DFT results

RbCrS2O8 (P-3, No. 147), +1.2% shear strain between [0001] and [1-100] by DFT (PBEsol) (remark: doubtful) => hole mass (harmonic mean over directions) 8.394 m_e
SrAg2SiTe3Se (P1) by TASK => hole mass (harmonic mean over directions) 0.307 m_e